DFT results

According to r²SCAN+rVV10, a free-standing (101) film of 8 cation layers cut from tetragonal (P42/nmc) Hf0.5Zr0.5O2 (indexed on a 3.6 × 3.6 × 5.2 Å cell, Hf and Zr in alternate planes, with 4 × (O replaced by 2 F) on each face per 45 Å² cell) (remark: not checked against measurements; the film left that phase as it relaxed, and what it became depends on the search) has a mean bond length in cation plane 7 from the higher-E<sub>vac</sub> surface of 2.132 Å and a mean bond length in cation plane 8 from the higher-E<sub>vac</sub> surface of 2.088 Å. At the r²SCAN+rVV10 level, a vacuum-separated HfO<sub>2</sub> (011) slab containing 8 cation planes and constructed from the non-centrosymmetric orthorhombic structure (space group Pca2_1) (1×2 slab, polar c axis, OH⁻ and H⁺ adsorbed on the positive and negative faces respectively, 1 of each per 74 Å² cell) (remark: not checked against measurements) shows an avg. bond length (cation layer no. 7 from the +P surface) of 2.133 Å and an avg. bond length (cation layer no. 8 from the +P surface) of 2.077 Å.